Calculated properties

At the DFT (LDA) level, NbRu$_2$Al (space group P4/mmm) shows a DOS within ~0.4 eV of E$_F$ of 0.321 states/eV per atom.

According to vdW-DF-C09, SnPb$_3$Ge$_4$Si$_4$ (space group P1) has a DOS within ~0.4 eV of E$_F$ of 0.270 states/eV per atom and a SnGeSi–PbGeSi mixing energy (Ima2 endmembers as reference) of 10.52 meV atom⁻¹.

At the PBE+D3(BJ) level, ordered SnSSe$_{0.5}$Te$_{0.5}$ (space group P3m1) shows a DOS within ~0.4 eV of E$_F$ of 0.257 states/eV per atom.

At the DFT-PBE level, C substituting for O in Zr4Pd2O (space group Fd-3m) (1 in 4) shows a DOS within ~0.4 eV of E$_F$ of 0.930 states/eV per atom.

At the DFT-PBEsol level, a neutral Nb vacancy in ordered Ta$_{0.5}$Nb$_{0.5}$Al$_3$ (space group Cmmm) (under -0.75% of biaxial strain in the (010) plane ({001} on the underlying tetragonal axes), 32-atom cell) shows a DOS within ~0.4 eV of E$_F$ of 0.249 states/eV per atom.

At the r²SCAN+rVV10 level, a substitutional Al impurity at the Co site in TiNbCo$_4$ (space group F$\bar{4}$3m) (1 in 16) shows a DOS within ~0.4 eV of E$_F$ of 1.147 states/eV per atom, a DOS spin polarization near E$_F$ of 2.02 % and a largest local spin magnetic moment μ$_{spin}$ of 1.440 μB.

At the DFT-r2SCAN level, a substitutional Zn impurity at the Al site (next to 9 Al and 3 Nb) in NbMoAl$_{10}$ (space group R$\bar{3}$) (2.5% Zn) shows a DOS within ~0.4 eV of E$_F$ of 0.241 states/eV per atom.

At the DFT-r2SCAN level, a substitutional Zn impurity at the Mg site in Li$_7$Mg (space group P$\bar{6}$m2) (1 in 6) shows a DOS within ~0.4 eV of E$_F$ of 0.413 states/eV per atom.

At the DFT-r2SCAN level, a neutral N vacancy (site 2 of 2) in β-Nb2N (space group P-31m) (27-atom cell) shows a DOS within ~0.4 eV of E$_F$ of 0.463 states/eV per atom.

At the DFT (LDA) level, a substitutional Pb impurity at the Pt site (next to 8 Al, 2 Cu, 1 Ni and 3 Pt) in Pt$_2$NiCuAl$_4$ (space group C2) (1 in 8) shows a DOS within ~0.4 eV of E$_F$ of 0.330 states/eV per atom.

According to DFT (LDA), FeAl2B6 (space group R-3m) has a DOS within ~0.4 eV of E$_F$ of 0.243 states/eV per atom, a DOS spin polarization near E$_F$ of 22.50 % and a largest local spin magnetic moment μ$_{spin}$ of 1.709 μB.

At the DFT-r2SCAN level, Ge$_2$SiC (space group P3m1) shows a DOS within ~0.4 eV of E$_F$ of 0.122 states/eV per atom.

At the DFT-PBEsol level, a substitutional In impurity at the Ge site (site 2 of 2) in Hf$_6$Ni$_{16}$Ge$_7$ (space group Fm$\bar{3}$m) (1 in 7) shows a DOS within ~0.4 eV of E$_F$ of 0.619 states/eV per atom.

According to DFT-r2SCAN, a neutral Zr-on-W antisite defect in WZrS$_3$Se (space group P3m1) (24-atom cell) (remark: doubtful: the average over energy may be far from the value at the Fermi level itself, and can even change the other way) has a DOS within ~0.4 eV of E$_F$ of 0.427 states/eV per atom.

According to DFT-PBE, Hf2Zr2C3N (space group R-3m) has a DOS within ~0.4 eV of E$_F$ of 0.164 states/eV per atom.

According to DFT (LDA), MnFe$_3$ (space group R$\bar{3}$m) has a DOS within ~0.4 eV of E$_F$ of 1.278 states/eV per atom, a DOS spin polarization near E$_F$ of 40.58 % and a largest local spin magnetic moment μ$_{spin}$ of 2.031 μB.

At the rSCAN level, Ge2SbGaTe5 (space group P3m1) (remark: doubtful: the average over energy may be far from the value at the Fermi level itself, and can even change the other way) shows a DOS within ~0.4 eV of E$_F$ of 0.298 states/eV per atom.

At the DFT-r2SCAN level, a neutral Nb-on-W antisite in TiNbW2Al12 (space group I4/mmm) (32-atom cell) shows a DOS within ~0.4 eV of E$_F$ of 0.213 states/eV per atom.

According to rSCAN, Hf$_3$TiCN$_3$ (space group P4mm) has a DOS within ~0.4 eV of E$_F$ of 0.299 states/eV per atom.

At the DFT-PBEsol level, a neutral Ga vacancy (next to 5 Al and 7 Ga) in ordered Ga$_{0.5}$Al$_{0.5}$ (space group Pm) (32-atom cell) shows a DOS within ~0.4 eV of E$_F$ of 0.371 states/eV per atom.

According to DFT-r2SCAN, a substitutional C impurity at the N site (site 2 of 2) in TaNbN (space group P31m) (1 in 9) has a DOS within ~0.4 eV of E$_F$ of 0.345 states/eV per atom.

According to WC, D019 NbCo$_3$ (remark: doubtful: the average over energy may be far from the value at the Fermi level itself, and can even change the other way) has a DOS within ~0.4 eV of E$_F$ of 1.116 states/eV per atom.

At the revPBE level, PtNi$_3$Si$_8$ (space group P4/mmm) shows a DOS within ~0.4 eV of E$_F$ of 0.296 states/eV per atom.

According to DFT-PBEsol, a neutral Ti-on-Ge antisite defect (next to 4 Hf, 2 Si and 3 Ti) in ordered Hf$_{0.5}$Ti$_{0.5}$Si$_{0.5}$Ge$_{0.5}$ (space group P1) (32-atom cell) has a DOS within ~0.4 eV of E$_F$ of 0.492 states/eV per atom.

At the DFT-r2SCAN level, a substitutional vanadium impurity at the Ta site (site 1 of 5) in Ta$_5$NbC$_3$ (space group Cm) (5% V) shows a DOS within ~0.4 eV of E$_F$ of 0.276 states/eV per atom.

According to DFT (LDA), Re2S3Se (space group P3m1) has a DOS within ~0.4 eV of E$_F$ of 0.726 states/eV per atom.

According to GFN1-xTB (tight binding), N substituting for Si (next to 1 C) in Si7C (space group P-43m) (1 in 28) has a DOS within ~0.4 eV of E$_F$ of 0.219 states/eV per atom.

According to DFT-PBEsol, a neutral Au vacancy in AuBe (space group P213) (32-atom cell) has a DOS within ~0.4 eV of E$_F$ of 0.266 states/eV per atom.

At the DFT-PBE level, BaPd2P2 (space group P4/mmm) shows a DOS within ~0.4 eV of E$_F$ of 0.342 states/eV per atom.

According to DFT-r2SCAN, a neutral Be vacancy in Be$_2$YNbSi$_2$ (space group P$\bar{3}$m1) (24-atom cell) has a DOS within ~0.4 eV of E$_F$ of 0.256 states/eV per atom.

At the revPBE+D3(BJ) level, a substitutional Sb impurity at the Al site in antiperovskite La$_3$AlC (1 in 8) shows a DOS within ~0.4 eV of E$_F$ of 0.657 states/eV per atom.

At the DFT-PBE level, a neutral W vacancy (site 1 of 2) in ordered W$_{0.5}$Mo$_{0.5}$N (space group P3m1) (32-atom cell) shows a DOS within ~0.4 eV of E$_F$ of 0.372 states/eV per atom.